Computed values

ZnMgO<sub>2</sub> (P3m1, no. 156), element: O, hole: whole | r²SCAN, with a whole hole | energy of the first inflection in the oxygen K-edge XANES in the full core-hole (FCH) approximation: 533.4 eV | position of the first O K-edge XANES peak (full core hole): 534.4 eV | X-ray absorption cross section at the first maximum of the oxygen K edge in the full-core-hole approximation: 1.100 Mb | O K-edge XANES main peak position with a full core hole: 534.4 eV